First-principles data

Compound; Space group; Case; Functional; Remark; Result
Sc5SiSe3S; Cm, monoclinic; -; DFT (r2SCAN); -; "transverse elastic wave velocity in the polycrystal 3.555 km s⁻¹; θD from the mean sound velocity 432.9 K"
Ni8N; Fm-3m; (111) surface, 12.3 Å film; PBEsol+DMFT; -; "largest long-lived d-shell local moment in the paramagnetic state 0.766 μB; maximum instantaneous local moment of a d shell 1.069 μB; quasiparticle mass renormalisation 2.546"
ordered NbW0.8Mo0.2(101) slab; P4/mmm, tetragonal; 12.6-Å-thick slab; HISS; doubtful: it includes the strain energy of another functional's geometry; surface energy σ 3.55 J/m^2
AlNb2W5; Pm; -; DFT (PBEsol); -; "transverse elastic wave velocity in the polycrystal 2.579 km s⁻¹; θD from the mean sound velocity 341.7 K"
NiIn2GeO6; R3, rhombohedral; -; r2SCAN+rVV10; -; highest spin magnetic moment among all atomic sites 1.679 μB
VW3Se8; Pmm2, orthorhombic; -; r2SCAN+D3(BJ); doubtful: a missing or small moment may come from starting with too little spin, or none; D(E) averaged from about 0.4 eV below to about 0.4 eV above EF 0.283 states/eV per atom
CeRu4Sn6; I-42m, tetragonal; -; hybrid DFT (HSE06); doubtful: it includes the strain energy of another functional's geometry; formation energy from the elements -0.46 eV per atom
La4H3F9; Cm, monoclinic; -; DFT (r2SCAN); -; volume per atom 13.5 A^3/atom